The band of the Si-O stretch of OH bonded to Si (mixed with the motion of the slab's own bonds; bend of OH bonded to Si; 5 modes per cell) at the reacting site before the step Ta-O-H* + HfCl4 → Ta-O-HfCl3* + HCl (earlier: TaCl5 binds at O-H and loses Cl as HCl, then H2O replaces the grafted group's Cl with OH, releasing HCl (four times)) on (101) surface of α-cristobalite SiO<sub>2</sub> with 4.9 Q³ silanols/nm² (computational cell 1.6 nm² in area) was studied in PBEsol (remark: such values missed their lab check in r2SCAN+rVV10), where its harmonic wavenumber (intensity-weighted mean) equals 930 cm-1.

Within PBEsol, the band of the Si-H stretch of SiH bonded to two Cl and Si (one mode per cell) at the reacting site after the step SiHCl3(g) → SiHCl2* + Cl* (at the two atoms of one dimer (bare Si and bare Si)) on otherwise Cl-terminated Si(001)-2×1 (computational cell 2.4 nm² in area) (remark: the product may have lower forms) is found to have a harmonic wavenumber of 2159 cm-1.